[r2SCAN] amorphous Ga-Zn oxide (Ga:Zn = 1:2), Ga atom (bonded to 5 O; 3.33 Å from the defect) at an O vacancy holding one H (charge -1; as H on metal; the missing O was bonded to 4 Zn; nearest metals Zn at 1.7 Å, Zn at 2.0 Å, Zn at 2.3 Å, Zn at 2.7 Å and Zn at 3.3 Å) (remark: not checked against measurements; a learned potential made the glass; it may ionize in a larger cell; metals trap two of the electrons, and in HSE06 such forms are almost never as stable as charge +1; includes a lasting rearrangement of the glass; without the cell's charged background, about 0.2 eV higher per unit of positive charge; with the core hole its sign may differ): Ga 1s binding energy shift in the initial-state approximation, relative to the Ga mean in the pristine film = -0.10 eV, initial-state gallium 1s core-electron binding energy minus that of the same atom without the defect = -0.28 eV
[PBE0-D3(BJ) on r2SCAN+rVV10 geometries] HfSiO4 with an amorphous structure, reaction Si-O + HBr → Si-Br + H-O of one molecule with one Si-O bond, at a single typical bond 1.63 Å long, where the attacked silicon has 4 Si–O bonds and the leaving oxygen has 1 O–Si and 1 O–Hf bonds 137° apart (remark: a learned potential made the glass): calculated supercell bandgap at the Γ point prior to insertion of the molecule = 6.71 eV
[HSE06] regular O atom near the interface of SiO2 on Si0.5Ge0.5(001) strained to Si, 0.5 Å into the amorphous SiO2 from interface 2, total charge +1, reaction: H in a bond of the channel → H on the interface's O (remark: one path at one site in one model; not checked against measurements): reaction energy ΔEr (EFS − EIS) = 0.23 eV
[HSE06] Ge-I, N_Ge-Ga_Ge, lowest formation energy configuration for each q: variation in defect formation energy with Fermi level at the top of the valence band, charge state -1, isotropic volume change of -1.5% = -158 meV, variation in defect formation energy with Fermi level at the top of the valence band, charge state -1, isotropic volume change of +1.5% = 147 meV, change in defect formation energy at -2% biaxial strain in the (001) plane, most favorable orientation, charge state -1, Fermi level at the VBM = -408 meV, change in defect formation energy at +2% biaxial strain in the (001) plane, most favorable orientation, charge state -1, Fermi level at the VBM = 49 meV, ΔE_form (-1% strain, uniaxial stress ∥ [110], q = -1, EF at VBM, most stable orientation) = -148 meV, ΔE_form (+1% strain, uniaxial stress ∥ [110], q = -1, EF at VBM, most stable orientation) = 4 meV
[PBE0-D3(BJ)//ωB97X-D3(BJ)] gaseous TeCl(NEt2), name: chloro(diethylamido)tellurium (remark: not checked against measurements; the ion is at best metastable): IP_ad = 7.50 eV
[LAK on r2SCAN geometries] amorphous InGaZnO_x (In/Ga/Zn molar ratio 10/1/1), O atom (bonded to 2 In and 1 Zn; 3.44 Å from the defect) at an O vacancy with one H 2.5 Å away (charge -1; as H on metal; the missing O was bonded to 3 In and 1 Ga; the metals nearest to the vacant site are Ga at 1.6 Å, In at 2.1 Å, In at 2.2 Å, In at 2.4 Å and In at 3.6 Å) (remark: such values missed their lab check; a learned potential made the glass; the structure isn't a minimum in HSE06; metals trap two of the electrons, and in HSE06 such forms are almost never as stable as charge +1): ¹⁷O quadrupole coupling constant (C_Q) = 3.36 MHz
[LAK on r2SCAN geometries] amorphous InGaZnO_x (In/Ga/Zn molar ratio 5/1/6), O atom (of a hydroxyl; neighbours Zn at 1.99 Å (which has 5 O), Zn at 2.05 Å (4 O); H at 0.969 Å; 0.97 Å from the defect) at interstitial H (charge -1; as a hydroxyl; nearest metals Zn at 2.3 Å, Zn at 2.4 Å, Zn at 2.5 Å, In at 2.5 Å and Zn at 2.8 Å) (remark: such values missed their lab check; a learned potential made the glass; it may ionize in a larger cell; metals trap two of the electrons, and in HSE06 such forms are almost never as stable as charge +1): ¹⁷O quadrupole coupling constant (C_Q) = -6.73 MHz, electric field gradient asymmetry parameter = 0.56
[r2SCAN on HSE06 geometries] β-Ga2O3 (No. 12), S_O-S_O, charge +1, spin 1/2, on the O site with 3 Ga at a mean 1.91 Å and the O site with 3 Ga at a mean 1.91 Å, about Ci symmetry, nucleus: O with 3 Ga at 1.84 to 1.93 Å, 3.15 Å from the atom with the most spin, mean of 2 alike (remark: this charge is never the stable one): ¹⁷O quadrupolar coupling constant CQ = 6.69 MHz, ∫(ρ↑ − ρ↓) dV over the atom's Voronoi cell = 0.032 electrons
[r2SCAN] rhombohedral LaAlO3 (R-3c), N on O's site next to a vacancy of O, charge +3: Bader partial charge q on one oxygen atom lying 1.6 Å from the defect center = -1.08 e, Bader partial charge q on one aluminum atom lying 1.7 Å from the defect center = 2.46 e, Bader partial charge q on one lanthanum atom lying 2.4 Å from the defect center = 2.14 e, Bader partial charge q on one oxygen atom lying 2.4 Å from the defect center = -1.58 e, Bader partial charge q on one lanthanum atom lying 2.5 Å from the defect center = 2.15 e, Bader partial charge q on one oxygen atom lying 2.8 Å from the defect center = -1.57 e
[PBEsol on rescaled r2SCAN geometries] hexagonal AlCV2 (No. 194), O_i defect, most favorable position, O surrounded by 3 Al and 2 V atoms, with respect to O in gaseous O2 (remark: not checked against measurements): solution energy without ZPE correction = -3.18 eV, E_sol incl. r2SCAN ZPE = -3.14 eV
[r2SCAN+rVV10] α-cristobalite SiO2(101) with 4.9 single silanols per nm², band of the antisymmetric deformation of CH3 bonded to In (4 modes per cell) at the reacting site after the step O-SiMe3* + InMe3 → O-InMe2* + SiMe4 (earlier: SiMe3(NMe2) binds at O-H and loses NMe2 as HNMe2), 1.6 nm² cell (remark: not checked against measurements; the product may have lower forms): IIR per cell (E ⊥ surface) = 1.7 km/mol
[HSE06] HfO2 (Pca21), C on O's site next to Ti on Hf's site, charge -1, spin 1/2, on the O site with 3 Hf at a mean 2.10 Å, about C1 symmetry, nucleus: Ti with 1 C at 1.89 Å and 6 O at 2.07 to 2.38 Å, part of the defect, 1.89 Å from the atom with the most spin (remark: transition-metal guests' couplings missed their lab check; this charge is never the stable one; much of the isotropic part may be the PAW potential's error; the electron may be partly the host's own; the orbital term is left out, and may be large): smallest-magnitude principal value of the ⁴⁷Ti hyperfine tensor = 0.13 MHz, ⁴⁷Ti principal hyperfine coupling constant (intermediate in magnitude) = -0.96 MHz, largest-magnitude principal value of the ⁴⁷Ti hyperfine tensor = 6.66 MHz, core spin-polarisation contribution to the ⁴⁷Ti Fermi contact term = 4.43 MHz
[r2SCAN+rVV10] 0.25 ML O(hcp)/Ru(0001)-(2×2), C atom (bonded to 3 H and C; one of 6 alike) of intact adsorbed 2,2,6,6-tetramethyl-3,5-heptanedione (enol), coverage = 0.57/nm2: carbon–hydrogen bond length = 1.09 Å, length of the C–C bond = 1.53 Å, height above the topmost non-hydrogen atom of the adsorbate-free surface = 2.9 Å
[PBEsol on HSE06 geometries] wurtzite AlN (P63mc), Hf on Al's site next to a vacancy of Al, charge +1, spin 3/2, about Cs symmetry, nucleus: Al with 4 N at 1.87 to 1.89 Å, 1.89 Å from the atom with the most spin, mean of 2 alike (remark: the ground state is unsure): quadrupole coupling constant CQ(²⁷Al) = 3.59 MHz, ∫(ρ↑ − ρ↓) dV over the atom's Voronoi cell = 0.005 electrons
[r2SCAN+rVV10] clean monoclinic ZrO2(-111) surface, surface O atom (bonded to 3 Zr, and to S of the adsorbate; 0.2 Å below the adsorbate-free surface's top heavy atom) beside reacted SF4 (split into F3S (on O and Zr) and F (on Zr)), coverage = 0.75/nm2 (remark: other products may be lower): length of the shortest oxygen–zirconium bond = 2.32 Å, max. O-Zr bond distance = 2.70 Å, O–S bond length to the adsorbate = 1.52 Å
[r2SCAN+rVV10//rev-vdW-DF2] SiBr2I2* → SiBrI2* + Br* on the Si/Ti-terminated C54-TiSi2(131) surface (lattice parameters a < b < c) (remark: the same calculation in rev-vdW-DF2 missed its lab check; it probably has a faster way to split; an earlier saddle may be higher; a reactant or product has no intact minimum): TS energy vs. gas-phase reactant = -2.61 eV
[PBEsol on r2SCAN+rVV10 geometries] Ge in place of Ga at the 180° domain wall on (21-30) in wurtzite GaN, an IDB* with a kink every 2½ cells, whose step moves those kinks, charge +1, one defect per 87 Å² of wall (remark: not checked against measurements; uncorrected for its images' field, which can attract the wall): binding energy between defect and domain wall, Eb > 0 for attraction = 0.099 eV, magnitude of the energy change of the defect from one domain to the other = 0.000 eV
[RPBE] a 4-atom Sb cluster on Cu(100), lowest form found, unreacted with the surface (remark: the same calculation in r2SCAN+rVV10 missed its lab check): energy per atom to break the cluster up completely into isolated adatoms on the surface = 0.04 eV, Eb = (E_slab + n E_atom − E_cluster/slab)/n = 3.06 eV, energy required to break up into separate 2- and 2-atom clusters on the surface = -0.12 eV
[LDA] 180°-twisted heterobilayer of CdCl2 atop HfSe2 sliding from the stacking sequence AbC AcB to AbC BaC, anion positions in capital letters, lowest plane first, strained to remove the lattice mismatch (remark: not checked against measurements): lattice const. = 3.698 Å, change in the electrostatic potential step (top vacuum minus bottom vacuum) = -52.0 mV, switchable out-of-plane polarization P_2D (half the absolute change in dipole per area) = 0.230 pC/m, interlayer sliding energy barrier Eb from AbC AcB stacking order = 18.02 meV per unit cell, sliding barrier normalized by interface area, out of AbC AcB stacking = 1.521 meV/Å^2, interlayer sliding energy barrier Eb from AbC BaC stacking order = 6.30 meV per unit cell
[r2SCAN] a-Ga-Zn-O (cation ratio Ga:Zn = 1:1), O atom (bonded to 2 Ga and 1 Zn at 1.83 to 2.03 Å) (the lower in coupling of 2 such), quenched, defect-free, sample ID 6 (remark: such values missed their lab check; a learned potential made the glass; the sign means little, as η is near 1): ¹⁷O quadrupole coupling constant (C_Q) = 4.58 MHz, electric field gradient asymmetry parameter = 0.94
[B2GP-PLYP-D3(BJ)//ωB97X-D3(BJ)] gas-phase ion-pair formation e⁻ + HfCl3(hmds) → HfCl3⁻ + hmds⁺ (rearranged) + e⁻, hmds: bis(trimethylsilyl)amido (remark: not checked against measurements): thermochemical reaction threshold ΔE(0 K) = 9.50 eV
[DD-RSH-CAM] β-N4Si3 (No. 176), K_Si defect: nearest-neighbour K–N distance, charge state +1 = 2.48 Å, magnitude of the K displacement from its lattice site for defect charge +1 = 2.38 Å, nearest-neighbour K–N distance, charge state 0 = 2.48 Å, magnitude of the K displacement from its lattice site for defect charge 0 = 2.35 Å
[HSE06 on r2SCAN geometries] a-Ga-Zn-O (cation ratio Ga:Zn = 1:5), Zn atom (bonded to 4 O at 1.95 to 2.09 Å) (the lower in coupling of 2 such), quenched, defect-free, sample ID 6 (remark: such values missed their lab check; a learned potential made the glass): electric quadrupole interaction constant C_Q(⁶⁷Zn) = 35.0 MHz
[DD-r2SCAN + one-dimensional multiphonon theory with HSE06 coupling] α-Al2O3 (R-3c), C on O's site next to interstitial H, net spin 0 μB at charge +1 and 1 μB at charge 0 (remark: a lower electronic state was found; one vibration describes it poorly; from an extrapolated curve; other routes probably dominate; depends on where the coupling is taken; such values missed their lab check badly, and real capture can be far faster): σn(T = 300 K) for direct multiphonon capture of an electron at a defect of charge +1 = 8.4e-19 cm²
[LAK on r2SCAN geometries] amorphous InGaZnO_x (In/Ga/Zn molar ratio 1/4/1), In atom (bonded to 6 O; 3.44 Å from the defect) at an O vacancy holding one H (charge -1; as H on metal; the missing O was bonded to 3 Ga; nearest metals Ga at 1.7 Å, Ga at 1.7 Å, Ga at 1.7 Å, Ga at 3.5 Å and Ga at 3.7 Å) (remark: such values missed their lab check, which had only other elements; a learned potential made the glass; metals trap two of the electrons, and in HSE06 such forms are almost never as stable as charge +1): C_Q(¹¹⁵In) = 199 MHz
[harmonic transition-state theory on RPBE//rev-vdW-DF2] elementary step CHCC* → CHC* + C* on NiAl(100) with Al termination (remark: a much lower path may exist): log10 of the forward rate coefficient in s⁻¹ at 200 °C = -9.0, log10 of the forward rate coefficient in s⁻¹ at 300 °C = -5.1, log10 of the forward rate coefficient in s⁻¹ at 400 °C = -2.4, log10 of the reverse rate constant in s⁻¹ at 300 °C, per site at unit coverages = -5.3
[r2SCAN+rVV10] layered hexagonal (held flat) AlN with Li on 8.33% of the cation sites and Si on 16.7% of the cation sites, stress-free, one quasi-random Al36Si8Li4N48 cell: average effective coordination number of Al = 4.6, mean bond distance of Al to its bonded neighbours = 1.935 Å, average effective coordination number of Si = 4.4, mean bond distance of Si to its bonded neighbours = 1.826 Å, average effective coordination number of Li = 4.8, mean bond distance of Li to its bonded neighbours = 2.028 Å
[optB88-vdW//rev-vdW-DF2] surface reaction HCHO_ads → CH2_ads + O_ads on CoSi2(110), Co/Si termination (remark: not checked against measurements): reaction energy at infinite separation of the adsorbed species = -1.32 eV
[BEEF-vdW on rev-vdW-DF2 geometries] bare (110) surface of RuAl, ordered monolayer of the thiol C2H6S (R-SH → RS* + ½ H2, R = ethyl), molecular coverage 3.99 nm⁻², 1 per periodic cell (remark: not checked against measurements; r2SCAN+rVV10's magnetism here may be an artefact): ΔE_rxn per molecule (vs uncoated surface + gas, negative if favourable) = -1.86 eV, bare-substrate work function = 4.91 eV
[r2SCAN+rVV10 on rev-vdW-DF2 geometries] (111) face of bare iridium, ordered monolayer of C6H6O (R-OH → RO* + ½ H2, R = phenyl) (remark: this kind of calculation missed its lab check; at one density or more, a ring has leant over, and binds through its carbons): surface coverage that minimizes the energy per molecule (out of 3.93, 4.49 and 5.24) = 3.93 molecules/nm²
[PBE0-D3(BJ)//ωB97X-D3(BJ)] gas-phase dissociation Ni(OH)(iPr-amd) → Ni(iPr-amd) + OH, iPr-amd: N,N'-diisopropylacetamidinato (remark: not checked against measurements): bond dissociation energy at 0 K = 3.87 eV
[HSE06] regular Si-Si bond + 2 H, near the SiO2/Si0.75Ge0.25(001) interface (Si0.75Ge0.25 strained to Si), within Si0.75Ge0.25, 1.5 Å from interface no. 1 (remark: one site in one model; one charge is only metastable; includes a wider rearrangement of the stack; its depth differs with its charge; this method missed its lab check): (+1/0) charge transition level above the VBM of Si0.75Ge0.25 = -0.29 eV